{"compound": "Sc₄ZnAl₃", "space_group": "R3̄m, No. 166", "method": "r2SCAN, from the Fermi surface", "mean plasma energy ħω_p [eV]": 3.48}
{"compound": "orthorhombic perovskite CaCrO₃", "system": "(110) facet", "method": "HSE06, as a correction to r2SCAN", "electron affinity (EA) from the HSE06 hybrid functional [eV]": 4.20, "HSE06 ionization potential [eV]": 6.32}
{"compound": "Ba₂Bi₂O₅", "space_group": "P2₁/c, No. 14", "method": "r²SCAN", "formation energy from the elements [eV atom⁻¹]": -2.09}
{"compound": "KAgSn₃", "space_group": "I4mm, No. 107", "system": "(213) facet", "method": "r2SCAN+rVV10", "surface energy σ [J/m²]": 0.59}
{"compound": "Ag₂HgSiTe₂Se₂", "space_group": "C2, No. 5", "system": "Cr_Si center", "method": "the study of a defect (r2SCAN+rVV10, along one configuration coordinate)", "FWHM of the defect emission band at room temperature [eV]": 0.24, "Huang–Rhys parameter S of the defect center": 16.9}
{"compound": "Y₅S₂", "space_group": "C2/c, No. 15", "method": "r²SCAN", "E_surf for the lowest-energy termination of the most easily formed face [J/m²]": 0.77, "work function of the most stable termination of the lowest-energy surface [eV]": 2.73}
{"compound": "BaCa₂O₃", "space_group": "P3̄m1, No. 164", "method": "DD-RSH-CAM with spin-orbit coupling", "computed bandgap [eV]": 5.21}
{"compound": "KSb₂Se₄", "space_group": "P1̄, No. 2", "method": "r2SCAN+rVV10", "cell volume per atom [Å³ per atom]": 29.1}
{"compound": "Ag₂P₃O₉", "space_group": "P6₃/mcm, No. 193", "method": "r²SCAN", "computed bandgap [eV]": 0.00}
{"compound": "YNiSi", "space_group": "Pnma, No. 62", "method": "r²SCAN", "cell volume per atom [Å³ per atom]": 17.0}
{"compound": "Tl₂HfO₃", "space_group": "P2₁/m, No. 11", "system": "Sᵢ center", "method": "the study of a defect in HSE06 (with r2SCAN+rVV10's lattice and size correction)", "EC − ED (HSE06) [eV]": 0.59, "deepest defect transition level measured from the nearer of the VBM and CBM (HSE06) [eV]": 0.92}
{"compound": "InSiS3", "space_group": "R-3", "system": "(0001) surface", "method": "band alignment in G0W0 (on r2SCAN's bands)", "G0W0 ionization potential of the most stable surface [eV]": 7.16, "one-shot GW electron affinity at the most stable facet [eV]": 4.65}